DFT results

Task: estimate the HSE result for Sr<sub>2</sub>CuFeO<sub>3</sub>S (P4/nmm).
Answer: computed bandgap energy 2.45 eV

Q: What does r2SCAN+rVV10 give for Rb<sub>3</sub>Np<sub>3</sub>SnS<sub>8</sub> (R-3m)?
A: The magnetic moment per atom is 0.00 μB per atom.